First-principles data

rev-vdW-DF2 predicts that ZrCl₄ on W(110) precovered with 0.5 ML O in threefold hollow sites, (2×1) cell (undissociated, 0.88 molecules/nm²) (remark: at best metastable, as a reacted form is lower in r2SCAN+rVV10) has a shortest bond from adsorbate Zr to surface O of 2.12 Å.